crystal & symmetry & system & functional & lowest optical phonon at the zone centre (negative if imaginary) [cm⁻¹] \\
\hline
InGa$_{2}$AlSb$_{4}$ & P-42m, no. 111 & biaxial ε$_{∥}$ = +1%, (001) plane & HSE06 & 51.20 \\
MoW$_{2}$AlN$_{4}$ & P3m1, no. 156 & - & PET-OMat-S (machine-learned potential) & 51.69 \\
Cd$_{2}$Pb$_{2}$SeS$_{3}$ & C2, no. 5 & - & HSE06 & -52.93 \\
paraelectric BaAl$_{2}$O$_{4}$ & - & +0.75% [1-100] uniaxial strain & PBEsol & 31.53 \\